Calculated properties

PBE run on cubic BaO3Zr (Pm-3m), (001) plane strained biaxially by +4.5%, remaining dimensions unchanged finished: strain-induced change in total energy = 59.69 meV atom⁻¹, mean biaxial stress (tension positive) = 12.67 GPa